Computed values

crystal; system; theory; remark; result
α-cristobalite SiO2(101) with 4.9 single silanols per nm²; band of the O-H stretch of OH bonded to Si (one mode per cell) at the reacting site before the step O-SiMe3* + SiH(NMe2)3 → O-SiH(NMe2)2* + SiMe3(NMe2) (earlier: SiMe3(NMe2) binds at O-H and loses NMe2 as HNMe2), 1.6 nm² cell; DFT (PBEsol); -; mean length of the stretching bonds 0.975 Å
otherwise hydrogen-saturated 2×1 silicon (001) surface; "band of the Si-O stretch of OH bonded to Si (mixed with the bend of OH bonded to Si; motion of the slab's own bonds; the higher in wavenumber of 2 such; one mode per cell) at the reacting site after the step H2O(g) → OH* + H* (at the two atoms of one dimer (bare Si and bare Ge)), 2.4 nm² per periodic cell"; rev-vdW-DF2; the product may have lower forms; mean length of the stretching bonds 1.677 Å
adsorbate-free Ir(111); band of the symmetric Ta-Cl stretch of Cl bonded to Ir and Ta (one mode per cell) at the reacting site after the step TaCl5 → TaCl4* + Cl*, 1.0 nm² per periodic cell; DFT (PBEsol); the product may have lower forms; mean length of the stretching bonds 2.412 Å
(0001)-oriented β-Si3N4 with 6.0 NH2 and 6.0 NH surface species per nm²; "band of the symmetric N-H stretch of NH2 bonded to Hf (the higher in wavenumber of 2 such; one mode per cell) at the reacting site after the step N-HfCl2(NH2)* + NH3 → N-HfCl(NH2)2* + HCl (earlier: HfCl4 binds at N-H and loses Cl as HCl, then NH3 replaces the grafted group's Cl with NH2, releasing HCl), 1.5 nm² per periodic cell"; r2SCAN+rVV10; the product may have lower forms; "mean length of the stretching bonds 1.012 Å; Cartesian force constant between the bond's two atoms (along the bond) 41.7 eV/Å²"
amorphous InGaZnO4 with 6.9 OH per nm²; band of the C-H stretch of CH bonded to two C and O (one mode per cell) at the reacting site after the step O-AlMe(OiPr)* + H2O → O-Al(OH)(OiPr)* + CH4 (earlier: AlMe2(OiPr) monomer binds at O-H and loses Me as CH4), 1.2 nm² cell; DFT (PBEsol); "one small patch, and a learned potential made the glass; the product may have lower forms"; mean length of the stretching bonds 1.108 Å